DFT results

## wurtzite AlN(0001) capacitor with short-circuited Cr(001) electrodes, 8 cation planes thick, bcc Cr strained to fit the film, abrupt single-domain model
r2SCAN+rVV10 results
remark: not checked against measurements; sensitive to spin
electric displacement field in the film's middle: 135.2 μC/cm²

## ferroelectric o-phase (Pca21) Hf₀.₅Zr₀.₅O₂ (001) layer between two grounded Mo (110) contacts, 8 cation planes thick, ordered alloy, bcc Mo strained to fit the film, abrupt single-domain model, polarization counted from cubic fluorite, with V in place of all the outermost cations and 1/2 O added for each outermost cation at its top interface, polarized away from the top interface
r2SCAN+rVV10 results
remark: not checked against measurements; sensitive to spin
electric displacement field in the film's middle: 46.2 μC/cm²

## zero-bias junction of FE Hf₀.₅Zr₀.₅O₂(001) (Pca2_1) with O-terminated RuO₂(100) on both sides, 8 cation planes thick, ordered alloy, rutile RuO2 strained to fit the film, abrupt single-domain model, polarization counted from cubic fluorite, with 1/2 O added and 1/2 H added for each outermost cation at its top interface, polarized toward the top interface
r2SCAN+rVV10 results
remark: not checked against measurements; sensitive to spin
electric displacement field in the film's middle: 57.8 μC/cm²